Calculated properties

According to BEEF-vdW on rescaled rev-vdW-DF2 geometries, one hafnium atom incorporated in delta-phase Ni2Si at the nickel lattice site 3.8 Å below the (100) surface terminated by nickel (axes b < a < c) (remark: the same calculation in rev-vdW-DF2 missed its lab check on pure metals; the clean slab may be magnetic; a whole plane shifted sideways, so it may depend on the slab's size) has a reaction energy for substituting Hf for Ni, consuming solid Hf and forming ferromagnetic solid Ni of 0.98 eV.

According to r2SCAN+rVV10, the reaction Si-H* + butanal → Si-(butanal·H)* on H-passivated Si(100)-2×1 with each dimer atom bonded to one H (1.18 nm² cell) has a H–C separation at the saddle point for the bond that forms of 1.39 Å, an O–Si separation at the saddle point for the bond that forms of 2.17 Å, a Si–H separation at the saddle point for the bond that breaks of 1.63 Å, a lower bound on the imaginary frequency along the reaction coordinate at the transition state of 465 1/cm and a zero-point energy of the transition state less that of the separated reactants of 0.03 eV.

At the optB88-vdW//rev-vdW-DF2 level, the reaction C2H6* → 2 CH3* on Al/Co-terminated CoAl(110) (remark: not checked against measurements) shows an energy change of the surface reaction, each species adsorbed on its own of 0.03 eV.

At the HSE06 on r2SCAN geometries level, an O atom (bonded to 2 In and 1 Zn; 2.68 Å from the defect) at interstitial H (charge +1; as a hydroxyl; nearest metals Zn at 2.4 Å, Zn at 2.5 Å, Zn at 2.6 Å, In at 2.7 Å and Zn at 2.8 Å) in amorphous In-Zn oxide (In:Zn = 1:3) (remark: such values missed their lab check; a learned potential made the glass; includes a lasting rearrangement of the glass) shows a nuclear quadrupole coupling constant C_Q of ¹⁷O of -4.08 MHz.

According to rev-vdW-DF2//r2SCAN+rVV10, the reaction O-H* + Ru(dmpd)2 → O-Ru(dmpd)* + Hdmpd (Ru(dmpd)2 = bis(2,4-dimethylpentadienyl)ruthenium) on amorphous HfO2 with 6.7 OH/nm² (1.19 nm² cell) (remark: r2SCAN+rVV10 missed its lab check on barriers; an approximate top, which may be no true saddle; one patch of a glass that a learned potential made; the saddle may be that of another motion) has a ΔE‡ (from the adsorbed state) of 1.42 eV and an ETS relative to the separated reactants of 0.21 eV.

According to a collision-limit estimate on ωB97M(2)//PBE0-D3(BJ), the gas-phase reaction Pb(OiPr)2 → Pb(OiPr) + OiPr (remark: not checked against measurements) has a log10 of the upper-bound first-order rate constant (s⁻¹) in the high-pressure limit at 200 °C of -12.3, a log10 of the upper-bound first-order rate constant (s⁻¹) in the high-pressure limit at 300 °C of -6.7 and a log10 of the upper-bound first-order rate constant (s⁻¹) in the high-pressure limit at 400 °C of -2.7.

According to r2SCAN-D4//rev-vdW-DF2, the sublimation of CrO2F2 (layered structure, space group P21/c, 4 formula units per primitive cell) (remark: the same calculation in rev-vdW-DF2 missed its lab check on differences between like compounds; the volume may be wrong, to judge by measurements; the crystal's bond lengths may be wrong, to judge by measurements) has a static sublimation energy without vibrational contributions of 39.0 kJ mol⁻¹, a subl. enthalpy (298 K) of 34.0 kJ mol⁻¹ and a D4 contribution to ΔE_sub (static) of 22.3 kJ mol⁻¹.

According to scalar-relativistic r2SCAN, a neutral Xe atom interacting with a neutral Pt atom in vacuum (lowest electronic state found, relative to the separate atoms) (remark: not checked against measurements; lacks spin-orbit coupling, which matters here) has an interaction energy at a separation of 1.2 Å of 139.1 eV, an interaction energy at a separation of 1.3 Å of 88.85 eV, an interaction energy at a separation of 1.4 Å of 56.80 eV, an interaction energy at a separation of 1.5 Å of 36.11 eV, an interaction energy at a separation of 1.6 Å of 22.63 eV and an interaction energy at a separation of 1.8 Å of 8.097 eV.

At the r2SCAN+rVV10//rev-vdW-DF2 level, the bond-breaking step that turns adsorbed SiFI into adsorbed SiI plus fluorine adatom on Co/Si-terminated CoSi(100) (remark: the same calculation in rev-vdW-DF2 missed its lab check; the slab's lower magnetic state isn't used) shows an Ea from the adsorbed reactant of 0.81 eV.

According to r2SCAN ΔSCF, an O atom (of a hydroxyl; neighbours Ga at 1.95 Å (which has 4 O), Zn at 2.19 Å (4 O), In at 2.39 Å (6 O); H at 0.972 Å; 0.97 Å from the defect) at interstitial H (charge -1; as a hydroxyl; nearest metals In at 2.5 Å, Ga at 2.5 Å, Ga at 2.6 Å, Zn at 2.6 Å and In at 3.1 Å) in amorphous InGaZnO4 of low density (5.53 g/cm³) (remark: a learned potential made the glass; metals trap two of the electrons, and in HSE06 such forms are almost never as stable as charge +1; includes a lasting rearrangement of the glass; without the cell's charged background, about 0.2 eV higher per unit of positive charge) has an O 1s BE shift vs. mean O BE of the defect-free film of 1.80 eV.

At the r2SCAN molecular dynamics level, the recoil ejection of Al from the surface of adsorbate-free Al(110) (kick along the outward normal to the Al atom, which has 7 Al-Al bonds to the surface and is outermost, 0.90 nm² cell at 0 K) (remark: not checked against measurements) shows an outward kinetic energy of the emitted aluminum atom far from the surface, estimated for a recoil of 4.102 eV of 0.14 eV and an outward kinetic energy of the emitted aluminum atom far from the surface, estimated for a recoil of 5.673 eV of 1.75 eV.

According to CCSD(T)//ωB97X-D3(BJ), the gas-phase electron-impact dissociative ionization e + GeF2Br2 → GeF2Br⁺ + Br + 2e (remark: not checked against measurements) has a thermodynamic threshold energy at 0 K of 12.43 eV.